Calculated properties

According to HSE06-D3(BJ)//r2SCAN+rVV10, the etch step SF4(g) → F (on 1 Mg) + SF3 (on 2 Mg and 1 O) (SF4 breaking its S-F bond) on clean MgO(100) (periodic slab with a lateral area of 1.41 nm²) has a theoretical gap of the thin slab with its surface states (before the step) of 4.87 eV, a highest occupied level of the slab (before the step, relative to vacuum) of -6.11 eV, a lowest unoccupied level of the slab (before the step, relative to vacuum) of -1.24 eV and a theoretical gap of the thin slab with its surface states (with the products adsorbed) of 4.82 eV.
At the HSE06-D3(BJ)//r2SCAN+rVV10 level, the etch step (*O)2(*SiF)SiF + F2(g) → (*O)2SiF2 + *SiF2 (F2 breaking the Si-Si dimer bond; O inserted in two of its back bonds) on Si(100)-(2×1), with one F on each dimer atom (1.18 nm² cell) (remark: its k-points omit Γ, so the gap may be too wide) shows a theoretical gap of the thin slab with its surface states (before the step) of 2.03 eV, a highest occupied level of the slab (before the step, relative to vacuum) of -7.16 eV, a lowest unoccupied level of the slab (before the step, relative to vacuum) of -5.14 eV, a theoretical gap of the thin slab with its surface states (after the step, with any gaseous product gone) of 2.04 eV, a highest occupied level of the slab (after the step, with any gaseous product gone, relative to vacuum) of -7.16 eV and a lowest unoccupied level of the slab (after the step, with any gaseous product gone, relative to vacuum) of -5.12 eV.
According to HSE06-D3(BJ)//r2SCAN+rVV10, the etch step (*O)3Si(CH3) + HF(g) + NH3(g) → (*O)3SiF + CH4(g) + NH3(g) (HF replacing CH3, with NH3 as the proton's relay) on amorphous SiO2 with 4.1 Si-CH3 per nm² (at the Si that starts bonded to O at 1.61, O at 1.64, O at 1.66 and C at 1.84 Å, whose 1.84 Å bond breaks, 1.45 nm² cell) (remark: one patch of a glass that a learned potential made; one site of one small amorphous model) has a theoretical gap of the thin slab with its surface states (before the step) of 6.96 eV, a highest occupied level of the slab (before the step, relative to vacuum) of -7.94 eV and a lowest unoccupied level of the slab (before the step, relative to vacuum) of -0.98 eV.
At the HSE06-D3(BJ)//r2SCAN+rVV10 level, the etch step (*C)3SiH + H(g) → (*C)2SiH2 + *C• (H• breaking the Si-C back bond, from the Si side) on hydrogen-terminated 4H-SiC(0001) with one Si-H bond per top-layer Si atom (periodic slab with a lateral area of 0.98 nm²) (remark: on the hexagonally stacked one of this polytype's two terraces) shows a theoretical gap of the thin slab with its surface states (before the step) of 3.44 eV, a highest occupied level of the slab (before the step, relative to vacuum) of -6.51 eV, a lowest unoccupied level of the slab (before the step, relative to vacuum) of -3.07 eV, a theoretical gap of the thin slab with its surface states (at the transition state) of 1.57 eV and a theoretical gap of the thin slab with its surface states (with the products adsorbed) of 2.01 eV.
At the HSE06-D3(BJ)//r2SCAN+rVV10 level, the etch step (*Ge)3GeH + HF(g) + H2O(g) → (*Ge)3GeF + H2(g) + H2O(g) (HF replacing H, with H2O as the proton's relay) on Ge(111) with a single hydrogen atom chemisorbed on each first-layer germanium atom (periodic slab with a lateral area of 1.25 nm²) (remark: its k-points omit Γ, so the gap may be too wide) shows a theoretical gap of the thin slab with its surface states (before the step) of 1.82 eV, a highest occupied level of the slab (before the step, relative to vacuum) of -4.88 eV, a lowest unoccupied level of the slab (before the step, relative to vacuum) of -3.06 eV, a theoretical gap of the thin slab with its surface states (at the transition state) of 1.81 eV, a theoretical gap of the thin slab with its surface states (after the step, with any gaseous product gone) of 1.81 eV and a highest occupied level of the slab (after the step, with any gaseous product gone, relative to vacuum) of -5.17 eV.
At the HSE06-D3(BJ)//r2SCAN+rVV10 level, the etch step (*Ge)2(*GeH)Si(OH) + HF(g) + HF(g) → (*Ge)2(*GeH)SiF + HF(g) + H2O(g) (HF replacing OH, with a second HF as the proton's relay) on Si0.5Ge0.5(100), with OH on each dimer's Si and H on its Ge, on alternate sides of the row (at the Si that starts bonded to O at 1.66, Ge at 2.39, Ge at 2.39 and Ge at 2.46 Å, whose 1.66 Å bond breaks, 1.22 nm² cell) (remark: its k-points omit Γ, so the gap may be too wide; one random arrangement of the alloy) shows a theoretical gap of the thin slab with its surface states (before the step) of 1.89 eV, a highest occupied level of the slab (before the step, relative to vacuum) of -4.99 eV, a lowest unoccupied level of the slab (before the step, relative to vacuum) of -3.10 eV, a theoretical gap of the thin slab with its surface states (at the transition state) of 1.91 eV, a theoretical gap of the thin slab with its surface states (after the step, with any gaseous product gone) of 1.90 eV and a highest occupied level of the slab (after the step, with any gaseous product gone, relative to vacuum) of -5.21 eV.
At the r2SCAN+rVV10 level, the etch step (*N)3Si(NH2) + HCl(g) → (*N)3SiCl + NH3(g) (HCl replacing NH2) on NH2/NH-terminated a-Si3N4 (4.3 NH2 nm⁻², 4.3 NH nm⁻²) (at the silicon atom originally bound to nitrogen at 1.73, 1.73, 1.79 and 1.79 Å, with the 1.73 Å bond being cleaved, 1.16 nm² slab model) (remark: one patch of a glass that a learned potential made; one site of one small amorphous model; the saddle covers only a later part of the step; the surface is metastable, as it has a lower form) shows a theoretical gap of the thin slab with its surface states (at the transition state) of 3.83 eV.